Q: What does DD-PBE0 on HSE06 geometries give for a Si-vacancy complex (Si_C–V_C) in C (Fd-3m) (charge +1, spin 1/2, about C2h symmetry, nucleus: C with 4 C at 1.53 to 1.54 Å, 4.44 Å from the atom with the most spin, mean of 4 alike)?
A: The isotropic ¹³C hyperfine coupling constant is 2.79 MHz, the ¹³C anisotropic hyperfine parameter b (A∥ = a + 2b) is 0.85 MHz and the net spin within the atom's Voronoi cell is 0.005 electrons.

Task: estimate the LAK on r2SCAN geometries result for a Zn atom (neighbours O at 1.85, 1.87 and 2.10 Å; nearest metal Zn at 2.64 Å; 2.03 Å from the defect) at an O vacancy with one H 3.5 Å away (charge 0; as H on metal; the missing O was bonded to 1 Ga and 3 Zn; the metals nearest to the vacant site are Zn at 1.6 Å, Zn at 2.0 Å, Zn at 2.0 Å, Zn at 2.2 Å and Zn at 3.2 Å) in amorphous mixed oxide of indium, gallium and zinc in the atomic proportions 2:1:3 (remark: a learned potential made the glass; this form is never the stable one in HSE06).
Answer: s-projected atomic spin population (PAW sphere) 0.008 electrons, np↑ − np↓ within the atomic PAW sphere 0.024 electrons and d component of the site-projected spin magnetisation (PAW sphere) 0.019 electrons

Task: estimate the r²SCAN result for an O atom (bonded to 4 In; 2.99 Å from the defect) at an O vacancy (charge +2; the missing O was bonded to 3 In and 1 Ga; nearest metals Ga at 2.0 Å, In at 2.3 Å, In at 2.4 Å, In at 2.9 Å and In at 3.5 Å) in amorphous mixed oxide of indium, gallium and zinc in the atomic proportions 10:1:1 (remark: such values missed their lab check; a learned potential made the glass; includes a lasting rearrangement of the glass; the sign means little, as η is near 1).
Answer: ¹⁷O quadrupole coupling C_Q (eQV_zz/h) -2.16 MHz and quadrupolar asymmetry 0.98

Q: What does r²SCAN give for a Sc–W defect pair (Sc_Hf–W_Hf) in m-HfO2 (net charge +1 e)?
A: The q_Bader(O) for one atom 3.0 Å from the defect center (higher of 2 distinct values at this distance) is -1.28 e, the q_Bader(O) for one atom 3.3 Å from the defect center is -1.26 e, the q_Bader(Hf) for one atom 3.3 Å from the defect center is 2.66 e, the q_Bader(O) for one atom 3.4 Å from the defect center is -1.35 e, the 2-atom average of the O net atomic charge (Bader) at 3.8 Å from the defect center is -1.31 e and the 2-atom average of the Hf net atomic charge (Bader) at 4.4 Å from the defect center is 2.65 e.

Q: What does DD-PBE0 on HSE06 geometries give for the As–vacancy pair (E center) (As_Ge–V_Ge) in Ge (at the measured lattice, charge 0, spin 1/2, about Cs symmetry, nucleus: Ge with 4 Ge at 2.44 to 2.49 Å, 5.85 Å from the atom with the most spin, mean of 2 alike) (remark: probably depends on the cell's size; sensitive to the k-mesh; rough, as it's sensitive to the k-mesh; the isotropic part lacks core polarization)?
A: The a_iso(⁷³Ge) is -7.64 MHz and the ⁷³Ge axial hyperfine parameter b (defined by A∥ = a + 2b) is -2.05 MHz.

Q: What does LAK ΔSCF on r2SCAN geometries give for a Zn atom (neighbours O at 1.92, 1.94 and 1.95 Å; H at 1.65 Å; nearest metal In at 2.90 Å; 1.65 Å from the defect) at an O vacancy holding one H (charge +1; as H on metal; the missing O was bonded to 3 In and 1 Zn; nearest metals Zn at 1.8 Å, In at 2.2 Å, In at 2.3 Å, In at 2.8 Å and In at 2.9 Å) in amorphous InZnO_x (In/Zn = 1/1) (remark: not checked against measurements; a learned potential made the glass; without the cell's charged background, about 0.2 eV higher per unit of positive charge)?
A: The zinc 2p core-level binding energy minus its mean value in the film without defects is 0.46 eV.

Q: What does rev-vdW-DF2 give for an ordered monolayer of the thiol C6H6S (R-SH → RS* + H*, R = phenyl, H* on a surface anion) on bare tetragonal SrTiO3(001), TiO2-ended (coverage 2.2 molecules nm⁻², 2 per surface cell) (remark: not checked against measurements)?
A: The SAM formation energy per molecule vs the unfunctionalized surface and gas-phase precursor (negative if exothermic) is -1.65 eV and the energy change per unit area on reaction of the gas with the uncoated surface (negative if energy is released) is -3.6 eV/nm².

Q: What does GGA-PBEsol give for the band of the bend of OH bonded to Si (the highest in wavenumber of 3 such; one mode per cell) on SiO2 (amorphous, surface OH: 4.1 nm⁻²) (in-plane cell area of 1.5 nm²) (remark: such values missed their lab check in r2SCAN+rVV10; one small patch, and a learned potential made the glass)?
A: The harmonic wavenumber is 1176 1/cm.

Q: What does RPBE give for N substituting for Si in an off-center position in NbSi2 (P6222) (remark: not checked against measurements)?
A: The formation energy above that of the most favorable N site, at the Nb-rich extreme where the formation energy of a native defect falls to zero is 0.00 eV, the formation energy above that of the most favorable N site, at the Si-rich extreme where the formation energy of a native defect falls to zero is 2.78 eV and the formation energy relative to the most stable N site, at the midpoint of the chemical potential range is 0.96 eV.

Task: estimate the transition-state theory with Eckart tunneling on PW6B95-D3(BJ)//ωB97X-D3(BJ) result for the formation of Ti(CH3CH(CH3)O)3(SiH3) and SiH3OCH(CH3)2 from Ti(CH3CH(CH3)O)4 and Si2H6 in the gas phase (remark: not checked against measurements).
Answer: log10 rate constant (cm3 molecule-1 s-1, 100 °C, high-P limit) -27.8, log10 rate constant (cm3 molecule-1 s-1, 200 °C, high-P limit) -25.3, log10 rate constant (cm3 molecule-1 s-1, 300 °C, high-P limit) -23.7 and log10 rate constant (cm3 molecule-1 s-1, 400 °C, high-P limit) -22.5

Q: What does r2SCAN with half a core hole give for the mean spectrum of 8 random O atoms in a-InGaZnO4 (cooling rate 3 K/ps) (sample 8, generated by quenching, no defect introduced, smeared by 1 eV, energy axis anchored to the peak position measured for ZnO) (remark: not checked against measurements; a learned potential made the glass)?
A: The O K-edge absorption cross section at the 1st of 2 peaks is 0.99 Mb and the O K-edge XAS peak cross-section (peak 2 of 2) is 0.90 Mb.

Q: What does HSE06 on r2SCAN+rVV10 geometries give for an antiparallel CdCl2/GaSe heterobilayer with AbbA CbA stacking (CdCl2 on top) (site letters run upward, cations lowercase and anions uppercase, layers constrained to equal in-plane lattice constants) (remark: not checked against measurements)?
A: The calculated E_gap is 2.64 eV.

Task: estimate the r²SCAN result for a Zn atom (bonded to 4 O; 2.57 Å from the defect) at an O vacancy holding two H (charge +2; as one H on metal and a hydroxyl; the missing O was bonded to 2 Ga and 1 Zn; nearest metals Ga at 1.6 Å, Zn at 2.7 Å, Ga at 2.8 Å, Ga at 2.8 Å and Ga at 3.1 Å) in amorphous mixed oxide of indium, gallium and zinc in the atomic proportions 1:2:1 (remark: such values missed their lab check; a learned potential made the glass).
Answer: QCC C_Q for Zn-67 -22.0 MHz and quadrupolar asymmetry 0.29

Task: estimate the HSE06 on r2SCAN geometries result for Mo-doped MgZnO2 (Pmc2₁), 6.25% Mo_Zn, 1.3×10²¹ cm⁻³ (ordered alloy, periodic array of neutral dopants, at the undoped r2SCAN lattice, site symmetry 1, no spin-orbit coupling) (remark: not checked against measurements; another form is close in energy, and other methods may prefer it).
Answer: calculated mean energy of the lowest majority-spin Mo d gap level relative to the VBM 2.22 eV, calculated bottom of the lowest majority-spin Mo d level in the gap (above the valence band edge) 2.13 eV, calculated lowest majority-spin Mo d defect level in the band gap, top relative to the VBM 2.31 eV, fractional occupation of the lowest majority-channel Mo d level in the gap 100 % and share on Mo of the lowest majority-spin Mo d level in the gap 80 %

Task: estimate the r²SCAN result for decohesion at a (100) layer of rhodium atoms substituting for molybdenum in Mo (Im-3m) (Rh at the cleaved surface after relaxation, Rh areal density 2.52 nm⁻², i.e. 1 per 4 in-plane primitive cells, uncharged cell, interlayer spacing 1.58 Å at the cut) (remark: r2SCAN probably overstates the clean faces' magnetism).
Answer: QTAIM atomic charge q(Rh) -0.83 e, minimum Rh-Mo distance 2.612 Å and Rh height above the topmost host atom -0.05 Å

Q: What does r2SCAN on r2SCAN+rVV10 geometries give for MoTe2 (2H polytype, P63/mmc) containing 2.6×10²⁰ I atoms per cm³ on 1% of its Te lattice sites (bulk layered material, ordered neutral dopants, lattice constants fixed at pristine r2SCAN+rVV10 values, SOC neglected) (remark: the same calculation in HSE06 missed its lab check; the sampled k-points may miss some valleys)?
A: The optical effective mass for the same electron doping modelled by a uniform neutralising background instead of dopants is 0.569 mₑ and the unscreened plasma energy ħω_p of the undoped host at the same electron density in jellium is 0.793 eV.

Q: What does harmonic transition-state theory on rev-vdW-DF2 give for the reaction RuH2(PF3)* → RuH2* + PF3* on Al/Ru-terminated RuAl(110) (remark: this method missed its lab check on barriers; the saddle has no imaginary mode on a rigid slab)?
A: The log10(k_rev/s⁻¹) at 300 °C, per site at unit coverages is 10.8.

Q: What does r²SCAN give for Pd diffusion via vacancies in IrSi (Pnma) (substitutional on the Ir site, paired with an Ir vacancy, b < a < c setting, chemical potentials limited by the elemental phases or spontaneous vacancy formation, competing compounds neglected) (remark: this method missed its lab check; an upper bound; diffusion in real samples may be far faster)?
A: The activation energy for diffusion including vacancy formation in the iridium-rich limit is 4.93 eV and the activation energy for diffusion including vacancy formation in the silicon-rich limit is 3.47 eV.

Q: What does r²SCAN give for V_O with added S near the a-SiO2/a-InGaZnO4 interface (6.4 Å from interface 1 on the amorphous InGaZnO4 side) (remark: one site in one model; the glass itself may hold the carrier; includes a wider rearrangement of the stack; an unsure charge correction; the same calculation in HSE06 missed its lab check)?
A: The Fermi level above the amorphous InGaZnO4 VBM at which charge states +4 and 0 have equal formation energy is 1.04 eV.

Q: What does LAK on r2SCAN geometries give for an O atom (bonded to 4 In; 3.13 Å from the defect) at interstitial H (charge +1; as a hydroxyl; nearest metals In at 2.6 Å, In at 2.7 Å, In at 2.8 Å, In at 2.9 Å and In at 2.9 Å) in amorphous In2O3 (remark: such values missed their lab check; a learned potential made the glass; the sign means little, as η is near 1)?
A: The ¹⁷O quadrupole coupling C_Q (eQV_zz/h) is 1.61 MHz.

Task: estimate the r2SCAN ΔSCF on HSE06 geometries result for an added N atom (bonded to 1 Zr at 1.95 Å and 2 Hf at 2.00 to 2.59 Å; 0.8 Å into the orthorhombic Hf0.5Zr0.5O2 from the interface) at an O vacancy with added N (charge -1; 0.8 Å into the orthorhombic Hf0.5Zr0.5O2 from the interface) in a stack of layer of (100)-oriented o-Hf0.5Zr0.5O2 with an amorphous SiO2 underlayer (remark: atoms' shifts narrowly missed their lab check; one small model of the interface; the alloy is an ordered stand-in).
Answer: core-level N 1s binding energy (from the valence band maximum of orthorhombic Hf0.5Zr0.5O2, calibrated to one measured line) 392.47 eV

Task: estimate the GGA-PBEsol result for zinc blende ZnO co-doped with 8.33% Na and 8.33% In on the cation sites (relaxed lattice parameters and positions (zero stress), one Zn40Na4In4O48 SQS, no configurational averaging) (remark: not checked against measurements).
Answer: total energy relative to the wurtzite structure 11.6 meV per formula unit

Task: estimate the RPBE result for a single Mn adatom on the Ir(110) surface (remark: the same calculation in r2SCAN+rVV10 missed its lab check on barriers).
Answer: Ea for hopping along the fast-diffusion direction 0.431 eV, adatom migration barrier for hopping in the second most favorable direction 1.128 eV and adatom–surface atom exchange barrier, Eex 1.042 eV

Task: estimate the B3LYP-D4/C-PCM result for W–O bond cleavage in WO2(OH)-OWO2OH (a cluster model of WO3) by H3PO4 in aqueous solution (extra explicit waters: 3, etchant: 1 M, path: new group binds to the metal first) (remark: this method missed its lab check; the metal has fewer neighbors than in many solids, so may react far more easily than its film; the metal may hold too few waters; ωB97M-V's barriers on metals are below measured ones; forms with a further bridge, which can be much lower, were left out).
Answer: free energy rise between the two structures that determine the ωB97M-V barrier (25 °C) 40.4 kJ mol⁻¹